At the ωB97M-V//ωB97X-D3(BJ) level, the gas-phase dissociation SnH3(OSiMe3)⁻ → SnH2(OSiMe3) + H⁻ (remark: not checked against measurements) shows a dissociation energy at 0 K of 2.52 eV.
According to ωB97M-V//ωB97X-D3(BJ), gaseous Mo(C2H4)(CO)4 (name: tetracarbonyl(ethylene)molybdenum) has a C 2p share of the extra electron's orbital in the relaxed anion of 51 %, a Mo 4d share of the extra electron's orbital in the relaxed anion of 23 %, a O 2p share of the extra electron's orbital in the relaxed anion of 14 %, a share of the extra electron's orbital in the relaxed anion that lies outside the free atoms' occupied shells of 5 % and a root-mean-square radius of the extra electron's orbital in the relaxed anion of 2.2 Å.
According to RPBE//rev-vdW-DF2, the reaction CHCCHCHCC* → CCCHCHCC* + H* on Mo(110) has an activation barrier from the adsorbed reactant of 1.26 eV.
At the rev-vdW-DF2 level, the reaction CH3NH* → CH3N* + H* on Ru(10-11) (remark: this method missed its lab check) shows an activation barrier from the adsorbed reactant of 0.71 eV.
According to DFT (r2SCAN), B on Ge's site next to a vacancy of Si in zinc-blende SiGe [F-43m] (an ordered alloy, in its lowest form at each charge) (remark: the spin is unsure; not checked against measurements) has a relaxation volume (charge -1, Fermi level at the valence band top) of -23.1 Å³, a relaxation volume (charge -1, Fermi level at the conduction band bottom) of -20.3 Å³, a slope of the formation energy with tensile biaxial strain in the (001) plane (charge -1, Fermi level at the valence band top) of 158 meV/%, a slope of the formation energy with tensile strain under uniaxial stress along [110] (charge -1, Fermi level at the valence band top, minimum over orientations) of 53 meV/% and a slope of the formation energy with tensile strain under uniaxial stress along [110] (charge -1, Fermi level at the valence band top, maximum over orientations) of 100 meV/%.
According to RPBE, a dangling bond of C3≡Si• type near the SiO2/4H-SiC(1-100) interface (0.2 Å into the 4H-SiC from interface 1, total charge 0, reaction: Si• + H2 → Si-H + H) (remark: one path at one site in one model; the end was held apart, and is no minimum; the same calculation in HSE06 missed its lab check) has a reaction energy (final less initial state) of 1.17 eV.
According to ωB97M-V//r²SCAN+rVV10, PhSH adsorbed on α-cristobalite SiO2(101) with 2.4 OSiMe3 and 2.4 OH per nm² (associative (non-dissociative) adsorption at 0.61 nm⁻²) (remark: not checked against measurements; distant slab atoms move, so it may depend on the cell's size; one of several forms of this termination) has an adsorption energy (negative if bound) of -0.73 eV.
At the DFT (LDA) level, anatase TiO2 ((100) film at -3% biaxial strain, space group Imma, the ideal anatase cell's axes, single domain at 0 K and fixed strain) (remark: the same calculation in r2SCAN+rVV10 missed its lab check; its symmetry isn't settled) shows a mean static permittivity of 51.3, a static permittivity normal to the film of 96.7, a static permittivity along a of 96.7, a static permittivity along b of 34.4 and a static permittivity along c of 22.7.